When the V_Al–V_N complex in wurtzite aluminum nitride in P63mc (charge +3, spin 3/2, about Cs symmetry, nucleus: Al with 4 N at 1.87 to 1.88 Å, 1.88 Å from the atom with the most spin, mean of 2 alike) is calculated with PBEsol on HSE06 geometries (remark: a state with opposed spins is lower; the ground state is unsure), the ²⁷Al quadrupolar coupling constant is -2.27 MHz and the net spin within the atom's Voronoi cell is 0.003 electrons.
We ran PBEsol on HSE06 geometries on the Cu_Al defect in corundum (alumina) (charge -1, spin 1/2, about C1 symmetry, nucleus: Al with 6 O at 1.84 to 1.98 Å, 3.54 Å from the atom with the most spin) and found that its ²⁷Al quadrupolar coupling constant is 2.24 MHz and its net spin within the atom's Voronoi cell is 0.003 electrons.